Calculated properties

Compound, Space group, System, Method, Electron affinity [eV], measured
rhombohedral La4Ge3S12, "R3c, no. 161", "(10-10) slab, S-terminated, with Ge beneath, from the bulk band edges", HSE, 3.6, -
monoclinic Rb3BAs2, "C2/c, no. 15", "(110) slab, RbAs-terminated, with Rb beneath, from the bulk band edges", r2SCAN+rVV10, 1.2, -
monoclinic Zn(NO3)2·2H2O, "P21/c, no. 14", "(100) slab, O-terminated, with H beneath, from the bulk band edges", r2SCAN+rVV10, 4.1, -
stannite copper cadmium germanium selenide, -, "(110) slab, Se-terminated, with 2 Cu beneath, from the bulk band edges", HSE, 5.2, -
tetragonal ordered AgIn0.5Ga0.5Se2, "I-4, no. 82", "(110) slab, Se-terminated, with AgIn beneath, from the bulk band edges", r2SCAN+rVV10, 5.0, -
rhombohedral Ba3SrBiO6, "R-3, no. 148", "(01-12) slab, terminated by half a layer of Ba2Sr2, with O beneath, from the bulk band edges", r²SCAN, 1.1, -
stannite Cu2CdSiTe4, I-42m, "(101) surface, ending in half a plane of Cd over Te, from the bulk band edges", HSE, 3.9, -
monoclinic Cd3O2S, "Cc, no. 9", "(101) slab, Cd-terminated, with CdO2S beneath, from the bulk band edges", r²SCAN, 5.7, -
tetragonal ordered BaZr0.75Ti0.25O3, "P4/mmm, no. 123", "(101) slab, terminated by half a layer of BaO, with ZrO2 and BaO beneath, from the bulk band edges", r²SCAN, 2.3, -
monoclinic MoO3 (molybdenum(VI) oxide), "Pc, no. 7", "(010) slab, O-terminated, with MoO beneath, from the bulk band edges", HSE, 6.0, MoO3 (Pnma): electron affinity = 6.4 eV
monoclinic Sc2CrF8, "C2/m, no. 12", "(010) slab, terminated by 2 F, with Sc2CrF4 beneath, from the bulk band edges", r2SCAN+U, 2.9, -
orthorhombic ScVPt2Sn2, "Pmn21, no. 31", "(011) slab, Sc-terminated, with Pt beneath, from the bulk band edges", HSE, 3.2, -
orthorhombic LaC6N9 (lanthanum dicyanamide), "Cmcm, no. 63", "(010) slab, N-terminated, with 2 C beneath, from the bulk band edges", r²SCAN, 3.0, -
trigonal Mg2SiO4 (magnesium orthosilicate), "P-3m1, no. 164", "(10-10) slab, SiO-terminated, with 2 O beneath, from the bulk band edges", r²SCAN, 2.7, -
tetragonal La2MoO5, "I4/m, no. 87", "(211) slab, terminated by 4 O, with MoO beneath, from the bulk band edges", r2SCAN+U, 3.6, -
monoclinic CrF4 (chromium tetrafluoride), "C2/c, no. 15", "(310) slab, F-terminated, with F and 2 F beneath, from the bulk band edges", r2SCAN+U+rVV10, 8.0, -